DFT results

## cubic intermetallic Ba3CaPt (Pm-3m, cubic)
r2SCAN meta-GGA results
average interband contribution to Im(ε) in the 800–2500 nm range: 25